Simulation summary

zincblende GeSi (F-43m), Co(Ge) defect | r2SCAN with HSE06 band edges (remark: such peaks were too low in GaN; this method missed its lab check on levels) | emission maximum assuming radiative hole capture by a center of charge -1: 0.38 eV